First-principles data

ωB97M-V/SMD//B3LYP-D4 with no outer waters gives [Ti(C4H4O6)(H2O)4]+ in water (octahedral, doublet, ligand bound by 1 alcohol O and 1 carboxyl O, protonated at alcohol O and carboxyl O; ligand, in any protonation state: L-tartrate) a Wiberg bond order from Ti to the ligand's alcohol O of 0.88, a Ti–O(carboxyl) Wiberg bond index of 0.41, a lowest Ti–OH2 Wiberg bond index of 0.30 and a highest WBI among the Ti–H2O bonds of 0.36.